DFT results

formula; symmetry; functional; remark; E_f [eV per atom]; observed
NaNO2; Imm2; DFT-PBE; -; -0.90; formation enthalpy = -358.65 kJ/mol (298 K)
Ta2MoCo; Fm-3m; DFT (LDA); doubtful: it includes the strain energy of another functional's geometry; -0.11; -
monoclinic La₂ScInO₆; P2₁/c, No. 14; DFT (r2SCAN); doubtful: it includes the strain energy of another functional's geometry; -3.37; -
InGaSb2; Pmn21; DFT (LDA); -; -0.10; -
monoclinic BiSbS₃; C2/m, No. 12; DFT (LDA); -; -0.40; -
eta-AuSn₄; Ccce, No. 68; DFT (r2SCAN); doubtful: it includes the strain energy of another functional's geometry; 0.03; AuSn4 (phase not stated): formation enthalpy = -9.25 kcal/mol, or -0.0802 eV/atom (298.15 K)
trigonal InGa₄AlN₆; P3m1, No. 156; DFT (r2SCAN); doubtful: it includes the strain energy of another functional's geometry; -0.64; -
cubic Li₃Mg₅; Im-3m, No. 229; DFT-PBE; -; -0.05; -